DFT results

F_O-Y_Hf in o-hafnia in Pca21, No. 29 (charge +1, spin 1/2, on the O site with 3 Hf at a mean 2.10 Å, about C1 symmetry, nucleus: Hf with 7 O at 2.03 to 2.28 Å, 4.54 Å from the atom with the most spin) was studied in HSE06 (remark: the electron may be partly the host's own; the isotropic part lacks core polarization), where its isotropic component of the ¹⁷⁷Hf hyperfine tensor equals 2.81 MHz and its ¹⁷⁷Hf dipolar HFC A_dip (A∥ = A_iso + 2A_dip) equals 2.04 MHz.